First-principles data

crystal, symmetry, functional, result
Y2Ir2Cu, Immm, r2SCAN, main component V_zz of the EFG tensor at Ir -33.7 ×10²¹ V/m²; asymmetry parameter η of the Ir EFG tensor 0.76; Ir NQCC (absolute value) 664 MHz; highest zero-field quadrupole resonance frequency of the Ir nuclei 363 MHz
CoPd4Pt3, C2/m, r2SCAN, main component V_zz of the EFG tensor at Co 4.55 ×10²¹ V/m²; asymmetry parameter η of the Co EFG tensor 0.60